ZrRu2 on ZnO(000-1) was studied in DFT-r2SCAN, where its interfacial energy σ equals -2.33 J/m^2.
Within DFT-r2SCAN, Zr2Ni on c-BN(001) is found to have an interfacial energy σ of 2.74 J/m^2.
Sc3RuC4 on GaN(0001) was studied in DFT-r2SCAN, where its interfacial energy σ equals 0.11 J/m^2.
the interface between Ti2Pd and BP(110) was studied in DFT-r2SCAN, where its interfacial energy σ equals 0.02 J/m^2.
the interface between ZrNi2Ga and c-BN(001) was studied in DFT-r2SCAN, where its interfacial energy σ equals 3.57 J/m^2.
the interface between HfSi2 and Si(100), with interfacial Sb was studied in DFT-r2SCAN, where its interfacial energy σ equals 1.13 J/m^2.
Within DFT-r2SCAN, Rh2Si on 6H-SiC(000-1) is found to have an interfacial energy σ of 1.37 J/m^2.
Within DFT-r2SCAN, TiNi2Ga on 3C-SiC(001) is found to have an interfacial energy σ of 1.04 J/m^2.
Within DFT-r2SCAN, the interface between Ir2Si and Ge(110) is found to have an interfacial energy σ of 1.25 J/m^2.
the interface between ZrN and Ge(110) was studied in DFT-r2SCAN, where its interfacial energy σ equals 1.38 J/m^2.
Within DFT-r2SCAN, TaSi2 on Si(111), with segregated Ge is found to have an interfacial energy σ of 1.81 J/m^2.
the interface between Ti3Ir and Si(100) was studied in DFT-r2SCAN, where its interfacial energy σ equals 0.22 J/m^2.
the interface between NbIr and Ge(100) was studied in DFT-r2SCAN, where its interfacial energy σ equals 0.86 J/m^2.
Within DFT-r2SCAN, the interface between CaSi and GaAs(110) is found to have an interfacial energy σ of -0.65 J/m^2.
the interface between Ni5Ga3 and β-Ga2O3(100) was studied in DFT-r2SCAN, where its interfacial energy σ equals 1.68 J/m^2.
Within DFT-r2SCAN, Nb3Sn on AlGaN2(0001) is found to have an interfacial energy σ of 0.72 J/m^2.